Calculated properties

According to r2SCAN, Sc2Au2Sn (P4/mbm, #127) (r2SCAN structure) has a ballistic conductance per unit area across the (001) plane of 0.634 ×10¹⁵ S/m², a ballistic conductance per unit area across the (100) plane of 0.228 ×10¹⁵ S/m², a ballistic conductance per unit area across the (110) plane of 0.220 ×10¹⁵ S/m², a ballistic conductance per unit area across the (101) plane of 0.596 ×10¹⁵ S/m² and a ballistic conductance per unit area across the (111) plane of 0.565 ×10¹⁵ S/m².
According to r2SCAN+SOC, Y4PtGa12 (Im-3m, #229) (r2SCAN structure) has a ballistic conductance per unit area across the (001) plane of 0.268 ×10¹⁵ S/m², a ballistic conductance per unit area across the (110) plane of 0.266 ×10¹⁵ S/m² and a ballistic conductance per unit area across the (111) plane of 0.273 ×10¹⁵ S/m².
According to r2SCAN+SOC, CaPtSb (Pnma, #62) (r2SCAN structure, axes b < a < c) has a ballistic conductance per unit area across the (111) plane of 0.420 ×10¹⁵ S/m².
According to r2SCAN, B2 RhZn (r2SCAN structure) has a ballistic conductance per unit area across the (001) plane of 1.05 ×10¹⁵ S/m², a ballistic conductance per unit area across the (110) plane of 1.01 ×10¹⁵ S/m² and a ballistic conductance per unit area across the (111) plane of 1.01 ×10¹⁵ S/m².
At the r2SCAN level, SrSn (Cmcm) (r2SCAN structure, axes c < a < b) shows a ballistic conductance per unit area across the (111) plane of 0.211 ×10¹⁵ S/m².
According to r2SCAN+SOC, BaCuBi (P63/mmc, #194) (r2SCAN structure) (remark: without dispersion, so weakly bound layers or chains may lie too far apart; its Fermi surface is small, so slight doping could change this greatly; it has a gap, or nearly one, in some functional, so may be no metal) has a ballistic conductance per unit area across the (0001) plane of 0.0138 ×10¹⁵ S/m², a ballistic conductance per unit area across the (10-10) plane of 0.0269 ×10¹⁵ S/m², a ballistic conductance per unit area across the (11-20) plane of 0.0270 ×10¹⁵ S/m² and a ballistic conductance per unit area across the (10-11) plane of 0.0254 ×10¹⁵ S/m².
At the PBEsol level, beta-zirconium monosilicide (remark: not checked against measurements) shows a ballistic conductance per unit area across the (111) plane of 0.318 ×10¹⁵ S/m² and an orientation-averaged ballistic conductance per unit area of 0.330 ×10¹⁵ S/m².
According to PBEsol, Ag2BiO3 (Pnna, #52) (r2SCAN structure, axes a < b < c) (remark: its Fermi surface is small, so slight doping could change this greatly) has a ballistic conductance per unit area across the (001) plane of 0.0287 ×10¹⁵ S/m², a ballistic conductance per unit area across the (100) plane of 0.0342 ×10¹⁵ S/m², a ballistic conductance per unit area across the (010) plane of 0.0713 ×10¹⁵ S/m², a ballistic conductance per unit area across the (110) plane of 0.0522 ×10¹⁵ S/m², a ballistic conductance per unit area across the (101) plane of 0.0356 ×10¹⁵ S/m² and a ballistic conductance per unit area across the (011) plane of 0.0622 ×10¹⁵ S/m².
At the LAK level, CaAuAl (Pnma, #62) (r2SCAN structure, axes b < a < c) shows a ballistic conductance per unit area across the (111) plane of 0.388 ×10¹⁵ S/m².
According to r2SCAN, epsilon-dititanium nitride (remark: not checked against measurements) has a ballistic conductance per unit area across the (001) plane of 0.818 ×10¹⁵ S/m², a ballistic conductance per unit area across the (100) plane of 0.428 ×10¹⁵ S/m², a ballistic conductance per unit area across the (110) plane of 0.424 ×10¹⁵ S/m², a ballistic conductance per unit area across the (101) plane of 0.739 ×10¹⁵ S/m², a ballistic conductance per unit area across the (111) plane of 0.691 ×10¹⁵ S/m² and an orientation-averaged ballistic conductance per unit area of 0.582 ×10¹⁵ S/m².
At the PBEsol level, YZn3 (Pnma, #62) (r2SCAN structure, axes b < a < c) shows a ballistic conductance per unit area across the (111) plane of 0.463 ×10¹⁵ S/m².
According to LAK, CaMgPb (Pnma, #62) (r2SCAN structure, axes b < a < c) (remark: its Fermi surface is small, so slight doping could change this greatly) has a ballistic conductance per unit area across the (001) plane of 0.0503 ×10¹⁵ S/m², a ballistic conductance per unit area across the (100) plane of 0.0363 ×10¹⁵ S/m², a ballistic conductance per unit area across the (010) plane of 0.0472 ×10¹⁵ S/m², a ballistic conductance per unit area across the (110) plane of 0.0456 ×10¹⁵ S/m², a ballistic conductance per unit area across the (101) plane of 0.0462 ×10¹⁵ S/m² and a ballistic conductance per unit area across the (011) plane of 0.0470 ×10¹⁵ S/m².
At the RPBE level, anti-NiAs-type rhodium monoboride (remark: not checked against measurements) shows a ballistic conductance per unit area across the (0001) plane of 0.479 ×10¹⁵ S/m², a ballistic conductance per unit area across the (10-10) plane of 0.347 ×10¹⁵ S/m², a ballistic conductance per unit area across the (11-20) plane of 0.354 ×10¹⁵ S/m², a ballistic conductance per unit area across the (10-11) plane of 0.413 ×10¹⁵ S/m² and an orientation-averaged ballistic conductance per unit area of 0.406 ×10¹⁵ S/m².
According to r2SCAN+SOC, NbOsTe4 (Pmn21) (r2SCAN structure, axes a < b < c) (remark: without dispersion, so weakly bound layers or chains may lie too far apart) has a ballistic conductance per unit area across the (001) plane of 0.0471 ×10¹⁵ S/m², a ballistic conductance per unit area across the (100) plane of 0.214 ×10¹⁵ S/m², a ballistic conductance per unit area across the (010) plane of 0.0798 ×10¹⁵ S/m², a ballistic conductance per unit area across the (110) plane of 0.205 ×10¹⁵ S/m², a ballistic conductance per unit area across the (101) plane of 0.206 ×10¹⁵ S/m² and a ballistic conductance per unit area across the (011) plane of 0.0704 ×10¹⁵ S/m².
At the r2SCAN level, Pt5Ga3 (Cmmm, #65) (r2SCAN structure, axes c < a < b) (remark: the lattice has imaginary phonons at 295 K in one or more functionals) shows a ballistic conductance per unit area across the (001) plane of 0.547 ×10¹⁵ S/m², a ballistic conductance per unit area across the (100) plane of 0.653 ×10¹⁵ S/m², a ballistic conductance per unit area across the (010) plane of 0.312 ×10¹⁵ S/m², a ballistic conductance per unit area across the (110) plane of 0.525 ×10¹⁵ S/m², a ballistic conductance per unit area across the (101) plane of 0.556 ×10¹⁵ S/m² and a ballistic conductance per unit area across the (011) plane of 0.515 ×10¹⁵ S/m².
At the LAK level, YMg4Cu (Cmmm, #65) (r2SCAN structure, axes c < a < b) shows a ballistic conductance per unit area across the (111) plane of 0.468 ×10¹⁵ S/m².
According to LAK, beta-MoB (Cmcm) (remark: not checked against measurements) has a ballistic conductance per unit area across the (001) plane of 1.23 ×10¹⁵ S/m², a ballistic conductance per unit area across the (100) plane of 0.891 ×10¹⁵ S/m², a ballistic conductance per unit area across the (010) plane of 0.960 ×10¹⁵ S/m², a ballistic conductance per unit area across the (110) plane of 0.910 ×10¹⁵ S/m², a ballistic conductance per unit area across the (101) plane of 1.04 ×10¹⁵ S/m² and a ballistic conductance per unit area across the (011) plane of 1.19 ×10¹⁵ S/m².
According to LAK, Ca5Pt3 (I4/mcm, #140) (r2SCAN structure) has a ballistic conductance per unit area across the (001) plane of 0.261 ×10¹⁵ S/m², a ballistic conductance per unit area across the (100) plane of 0.201 ×10¹⁵ S/m², a ballistic conductance per unit area across the (110) plane of 0.200 ×10¹⁵ S/m², a ballistic conductance per unit area across the (101) plane of 0.244 ×10¹⁵ S/m² and a ballistic conductance per unit area across the (111) plane of 0.233 ×10¹⁵ S/m².
At the HSE06 level, Rh3In2S2 (R-3m) (r2SCAN structure) shows a ballistic conductance per unit area across the (0001) plane of 0.335 ×10¹⁵ S/m², a ballistic conductance per unit area across the (10-10) plane of 0.355 ×10¹⁵ S/m², a ballistic conductance per unit area across the (11-20) plane of 0.356 ×10¹⁵ S/m² and a ballistic conductance per unit area across the (10-11) plane of 0.366 ×10¹⁵ S/m².
According to LAK, hafnium lead carbide MAX phase (r2SCAN structure) has a ballistic conductance per unit area across the (0001) plane of 0.259 ×10¹⁵ S/m², a ballistic conductance per unit area across the (10-10) plane of 0.675 ×10¹⁵ S/m², a ballistic conductance per unit area across the (11-20) plane of 0.680 ×10¹⁵ S/m² and a ballistic conductance per unit area across the (10-11) plane of 0.667 ×10¹⁵ S/m².
At the HSE06 level, CaPdCd2 (Pnma, #62) (r2SCAN structure, axes c < a < b) shows a ballistic conductance per unit area across the (001) plane of 0.427 ×10¹⁵ S/m², a ballistic conductance per unit area across the (100) plane of 0.461 ×10¹⁵ S/m², a ballistic conductance per unit area across the (010) plane of 0.514 ×10¹⁵ S/m², a ballistic conductance per unit area across the (110) plane of 0.501 ×10¹⁵ S/m², a ballistic conductance per unit area across the (101) plane of 0.441 ×10¹⁵ S/m² and a ballistic conductance per unit area across the (011) plane of 0.450 ×10¹⁵ S/m².
At the r2SCAN+SOC level, CrB-type yttrium monosilicide (Cmcm, #63) (r2SCAN structure, axes c < a < b) shows a ballistic conductance per unit area across the (001) plane of 0.692 ×10¹⁵ S/m², a ballistic conductance per unit area across the (100) plane of 0.189 ×10¹⁵ S/m², a ballistic conductance per unit area across the (010) plane of 0.282 ×10¹⁵ S/m², a ballistic conductance per unit area across the (110) plane of 0.208 ×10¹⁵ S/m², a ballistic conductance per unit area across the (101) plane of 0.533 ×10¹⁵ S/m² and a ballistic conductance per unit area across the (011) plane of 0.656 ×10¹⁵ S/m².
At the PBEsol level, LuOsB2 (Pnma) (r2SCAN structure, axes b < a < c) shows a ballistic conductance per unit area across the (001) plane of 0.239 ×10¹⁵ S/m², a ballistic conductance per unit area across the (100) plane of 0.278 ×10¹⁵ S/m², a ballistic conductance per unit area across the (010) plane of 0.242 ×10¹⁵ S/m², a ballistic conductance per unit area across the (110) plane of 0.264 ×10¹⁵ S/m², a ballistic conductance per unit area across the (101) plane of 0.250 ×10¹⁵ S/m² and a ballistic conductance per unit area across the (011) plane of 0.241 ×10¹⁵ S/m².
At the LAK level, bcc mercury (r2SCAN structure) (remark: the lattice has imaginary phonons at 295 K in one or more functionals) shows a ballistic conductance per unit area across the (001) plane of 0.253 ×10¹⁵ S/m², a ballistic conductance per unit area across the (110) plane of 0.269 ×10¹⁵ S/m² and a ballistic conductance per unit area across the (111) plane of 0.270 ×10¹⁵ S/m².
At the r2SCAN level, C54-titanium disilicide (with a the shortest axis and c the longest) (remark: not checked against measurements) shows a ballistic conductance per unit area across the (111) plane of 0.642 ×10¹⁵ S/m² and an orientation-averaged ballistic conductance per unit area of 0.621 ×10¹⁵ S/m².
According to r2SCAN+SOC, Ni2VAl (Fm-3m, #225) (remark: not checked against measurements; the lattice has imaginary phonons at 295 K in one or more functionals) has a ballistic conductance per unit area across the (001) plane of 0.641 ×10¹⁵ S/m², a ballistic conductance per unit area across the (110) plane of 0.670 ×10¹⁵ S/m², a ballistic conductance per unit area across the (111) plane of 0.697 ×10¹⁵ S/m² and an orientation-averaged ballistic conductance per unit area of 0.673 ×10¹⁵ S/m².
At the HSE06 level, YMgCu4 (F-43m, #216) (remark: not checked against measurements) shows a ballistic conductance per unit area across the (001) plane of 0.535 ×10¹⁵ S/m², a ballistic conductance per unit area across the (110) plane of 0.592 ×10¹⁵ S/m², a ballistic conductance per unit area across the (111) plane of 0.600 ×10¹⁵ S/m² and an orientation-averaged ballistic conductance per unit area of 0.578 ×10¹⁵ S/m².
According to r2SCAN+SOC, rock salt zirconium carbide (r2SCAN structure) has a ballistic conductance per unit area across the (001) plane of 0.212 ×10¹⁵ S/m², a ballistic conductance per unit area across the (110) plane of 0.222 ×10¹⁵ S/m² and a ballistic conductance per unit area across the (111) plane of 0.230 ×10¹⁵ S/m².
At the HSE06 level, rock salt lutetium bismuthide (Fm-3m, #225) (r2SCAN structure) (remark: without dispersion, so weakly bound layers or chains may lie too far apart) shows a ballistic conductance per unit area across the (001) plane of 0.0907 ×10¹⁵ S/m², a ballistic conductance per unit area across the (110) plane of 0.0933 ×10¹⁵ S/m² and a ballistic conductance per unit area across the (111) plane of 0.0951 ×10¹⁵ S/m².
According to HSE06, Na2HgPb (Cmcm) (r2SCAN structure, axes c < b < a) has a ballistic conductance per unit area across the (001) plane of 0.156 ×10¹⁵ S/m², a ballistic conductance per unit area across the (100) plane of 0.0567 ×10¹⁵ S/m², a ballistic conductance per unit area across the (010) plane of 0.145 ×10¹⁵ S/m², a ballistic conductance per unit area across the (110) plane of 0.124 ×10¹⁵ S/m², a ballistic conductance per unit area across the (101) plane of 0.137 ×10¹⁵ S/m² and a ballistic conductance per unit area across the (011) plane of 0.144 ×10¹⁵ S/m².
According to r2SCAN+SOC, Li2Ga (Cmcm, #63) (r2SCAN structure, axes c < a < b) has a ballistic conductance per unit area across the (111) plane of 0.492 ×10¹⁵ S/m².
At the r2SCAN level, silver (r2SCAN structure) shows a ballistic conductance per unit area across the (001) plane of 0.856 ×10¹⁵ S/m², a ballistic conductance per unit area across the (110) plane of 0.907 ×10¹⁵ S/m² and a ballistic conductance per unit area across the (111) plane of 0.865 ×10¹⁵ S/m².